DFT results

Q: What does WC give for tetragonal FeRh2Zn in P4/mmm?
A: The M_orb for the most magnetic atomic species is 0.080 Bohr magnetons.